{"formula": "*CH3CH2OH → *CH2CH2OH + *H on CH2CHCH2*-precovered Ru(0001), 2.9 CH2CHCH2* nm⁻²", "case": "1.02 nm² cell", "xc": "harmonic transition-state theory on RPBE//rev-vdW-DF2", "remark": "the reactant is unbound in this method, so this means little", "log10 of the forward rate constant in s⁻¹ (200 °C)": -1.4, "log10 of the forward rate constant in s⁻¹ (300 °C)": 0.9, "log10 of the forward rate constant in s⁻¹ (400 °C)": 2.5}
{"formula": "reaction MoI4* + SiI3* → MoI3* + SiI4* on Mo/Si-terminated tetragonal MoSi2(110)", "xc": "harmonic transition-state theory on optB88-vdW//rev-vdW-DF2", "remark": "the same calculation in rev-vdW-DF2 missed its lab check on barriers; close to its periodic image, so may depend on the cell's size; no saddle was found on the path", "log10 of the forward rate constant in s⁻¹ (200 °C, per site at unit coverages)": 2.0, "log10 of the forward rate constant in s⁻¹ (300 °C, per site at unit coverages)": 4.1, "log10 of the forward rate constant in s⁻¹ (400 °C, per site at unit coverages)": 5.5, "log10 of the backward rate constant in s⁻¹ (300 °C, per site at unit coverages)": 13.1}
{"formula": "reaction Hf(CH3O)(MeCp)* → Hf(CH3O)* + (MeCp)* on Si-terminated HfSi(210) (axes b < c < a)", "xc": "harmonic transition-state theory on r2SCAN+rVV10//rev-vdW-DF2", "remark": "the same calculation in rev-vdW-DF2 missed its lab check on barriers; DFT didn't follow the whole path", "log10 of the forward rate constant in s⁻¹ (200 °C)": -11.0, "log10 of the forward rate constant in s⁻¹ (300 °C)": -6.7, "log10 of the forward rate constant in s⁻¹ (400 °C)": -3.8, "log10 of the backward rate constant in s⁻¹ (300 °C, per site at unit coverages)": 9.8}
{"formula": "fluorine-assisted abstraction NH3* + F* → NH2* + HF* on Ir(211) precovered with 12.8 F per nm²", "case": "1.09 nm² cell", "xc": "harmonic transition-state theory on r2SCAN+rVV10//rev-vdW-DF2", "remark": "the same calculation in rev-vdW-DF2 missed its lab check on clean surfaces' barriers; the layer rearranges into a higher form than its reference, and a lower one may exist", "log10 of the forward rate constant in s⁻¹ (200 °C, per site at unit coverages)": 5.1, "log10 of the forward rate constant in s⁻¹ (300 °C, per site at unit coverages)": 6.6, "log10 of the forward rate constant in s⁻¹ (400 °C, per site at unit coverages)": 7.7}
{"formula": "transfer of one hydrogen atom from HCN* to the surface, leaving CN*, on Al/Ir-terminated IrAl(110) at an initial coverage of 15.6 Al* per nm²", "case": "1.02 nm² cell", "xc": "harmonic transition-state theory on RPBE//rev-vdW-DF2", "log10 of the forward rate constant in s⁻¹ (200 °C)": -3.9, "log10 of the forward rate constant in s⁻¹ (300 °C)": -0.9, "log10 of the forward rate constant in s⁻¹ (400 °C)": 1.2, "log10 of the reaction probability per collision from the gas (300 °C)": -12.1}
{"formula": "step AlI* → Al* + I* on the Al/Co-terminated CoAl(110) surface with an O precoverage of 6.6 nm⁻²", "case": "0.91 nm² cell", "xc": "harmonic transition-state theory on rev-vdW-DF2", "remark": "this method missed its lab check on clean surfaces' barriers", "log10 of the forward rate constant in s⁻¹ (200 °C)": 4.1, "log10 of the forward rate constant in s⁻¹ (300 °C)": 5.5, "log10 of the forward rate constant in s⁻¹ (400 °C)": 6.6, "log10 of the backward rate constant in s⁻¹ (300 °C, per site at unit coverages)": 8.0}
{"formula": "cleavage of SiH2I2* into SiH2I* and I* on CsCl-structured RuSi(110) with Ru/Si termination and 5.1 preadsorbed I per nm²", "case": "0.97 nm² cell", "xc": "harmonic transition-state theory on RPBE//rev-vdW-DF2", "remark": "the barrier may be too low, as DFT didn't follow the whole path; the reactant is unbound in this method, so this means little", "log10 of the forward rate constant in s⁻¹ (200 °C)": 1.0, "log10 of the forward rate constant in s⁻¹ (300 °C)": 3.0, "log10 of the forward rate constant in s⁻¹ (400 °C)": 4.4}
{"formula": "reaction Al(CH3CH(CH2)CH3)(Me-amd)* → Al(Me-amd)* + CH3CH(CH2)CH3* on Al-terminated Ni2Al3(10-11)", "case": "Me-amd: N,N'-dimethylacetamidinate", "xc": "harmonic transition-state theory on optB88-vdW//rev-vdW-DF2", "remark": "the same calculation in rev-vdW-DF2 missed its lab check on barriers", "log10 of the forward rate constant in s⁻¹ (200 °C)": -4.9, "log10 of the forward rate constant in s⁻¹ (300 °C)": -1.7, "log10 of the forward rate constant in s⁻¹ (400 °C)": 0.5, "log10 of the backward rate constant in s⁻¹ (300 °C, per site at unit coverages)": 0.3}
{"formula": "the reaction CH3Br* → CH3* + Br* on Si/Ti-terminated C54-TiSi2(131) (axes a < b < c)", "xc": "harmonic transition-state theory on r2SCAN+rVV10//rev-vdW-DF2", "remark": "the same calculation in rev-vdW-DF2 missed its lab check on barriers", "log10 of the forward rate constant in s⁻¹ (200 °C)": 7.8, "log10 of the forward rate constant in s⁻¹ (300 °C)": 8.6, "log10 of the forward rate constant in s⁻¹ (400 °C)": 9.3, "log10 of the backward rate constant in s⁻¹ (300 °C, per site at unit coverages)": -7.3, "log10 of the reaction probability per collision from the gas (300 °C)": 0.0}
{"formula": "the reaction IrF6* → IrF5* + F* on Si-terminated IrSi(011) (axes b < a < c) precovered with 7.6 Si per nm²", "case": "1.57 nm² cell", "xc": "harmonic transition-state theory on r2SCAN+rVV10//rev-vdW-DF2", "remark": "the same calculation in rev-vdW-DF2 missed its lab check on clean surfaces' barriers; the surface itself rearranges; an adsorbed state may be short-lived; it may split as it lands; may be too fast, as any rise to the separated fragments isn't counted; further bonds break past the saddle", "log10 of the forward rate constant in s⁻¹ (200 °C)": 11.4, "log10 of the forward rate constant in s⁻¹ (300 °C)": 11.7, "log10 of the forward rate constant in s⁻¹ (400 °C)": 11.9}
{"formula": "the reaction AlCl3* → AlCl2* + Cl* on Al/Sc-terminated Al3Sc(111) precovered with 4.3 N(CH3)2 per nm²", "case": "1.16 nm² cell", "xc": "harmonic transition-state theory on optB88-vdW//rev-vdW-DF2", "remark": "the same calculation in rev-vdW-DF2 missed its lab check on clean surfaces' barriers; the layer rearranges into a higher form than its reference, and a lower one may exist; the saddle has no imaginary mode on a rigid slab; the surface itself rearranges; may be too fast, as any rise to the separated fragments isn't counted", "log10 of the forward rate constant in s⁻¹ (200 °C)": 8.2, "log10 of the forward rate constant in s⁻¹ (300 °C)": 8.8, "log10 of the forward rate constant in s⁻¹ (400 °C)": 9.2}
{"formula": "*Al(CH3)2Cl2 → *Al(CH3)Cl2 + *CH3 on the Al-terminated (100) facet of NiAl", "xc": "harmonic transition-state theory on rev-vdW-DF2", "remark": "this method missed its lab check on barriers; the barrier may be too low, as DFT didn't follow the whole path", "log10 of the forward rate constant in s⁻¹ (200 °C)": 9.4, "log10 of the forward rate constant in s⁻¹ (300 °C)": 9.5, "log10 of the forward rate constant in s⁻¹ (400 °C)": 9.6, "log10 of the backward rate constant in s⁻¹ (300 °C, per site at unit coverages)": 0.8}
{"formula": "TaI4* + NH2* formation from Ta(NH2)I4* on the (10-11) plane of ε-TaN with a terminating N layer", "xc": "harmonic transition-state theory on optB88-vdW//rev-vdW-DF2", "remark": "the same calculation in rev-vdW-DF2 missed its lab check on barriers; the barrier may be far too high, as the path may not begin at the reactant's lowest pose; only an estimate, as no saddle converged", "log10 of the forward rate constant in s⁻¹ (200 °C)": 2.4, "log10 of the forward rate constant in s⁻¹ (300 °C)": 4.3, "log10 of the forward rate constant in s⁻¹ (400 °C)": 5.6, "log10 of the backward rate constant in s⁻¹ (300 °C, per site at unit coverages)": -0.5}
{"formula": "dissociation of cyclic CH(SiCl3)CHCHCHCH* into (Cp)* + SiCl3* on Si-terminated Mo5Si3(110)", "xc": "harmonic transition-state theory on r2SCAN+rVV10//rev-vdW-DF2", "remark": "the same calculation in rev-vdW-DF2 missed its lab check on barriers", "log10 of the forward rate constant in s⁻¹ (200 °C)": -8.7, "log10 of the forward rate constant in s⁻¹ (300 °C)": -4.7, "log10 of the forward rate constant in s⁻¹ (400 °C)": -2.0, "log10 of the backward rate constant in s⁻¹ (300 °C, per site at unit coverages)": -5.2, "log10 of the reaction probability per collision from the gas (300 °C)": -8.5}
{"formula": "reaction of adsorbed CoH with adsorbed H to give adsorbed Co and adsorbed H2 on the (0001) surface of cobalt", "xc": "harmonic transition-state theory on r2SCAN+rVV10//rev-vdW-DF2", "remark": "the same calculation in rev-vdW-DF2 missed its lab check on barriers; the saddle is only one stage's, and another may be higher; DFT didn't follow the whole path", "log10 of the forward rate constant in s⁻¹ (200 °C, per site at unit coverages)": 1.6, "log10 of the forward rate constant in s⁻¹ (300 °C, per site at unit coverages)": 3.8, "log10 of the forward rate constant in s⁻¹ (400 °C, per site at unit coverages)": 5.3, "log10 of the backward rate constant in s⁻¹ (300 °C, per site at unit coverages)": 8.6}
{"formula": "elementary step RhCl(CO)* + * → Rh(CO)* + Cl* on Rh(100)", "xc": "harmonic transition-state theory on optB88-vdW//rev-vdW-DF2", "remark": "the same calculation in rev-vdW-DF2 missed its lab check on barriers", "log10 of the forward rate constant in s⁻¹ (200 °C)": 10.0, "log10 of the forward rate constant in s⁻¹ (300 °C)": 10.4, "log10 of the forward rate constant in s⁻¹ (400 °C)": 10.6, "log10 of the backward rate constant in s⁻¹ (300 °C, per site at unit coverages)": 11.1}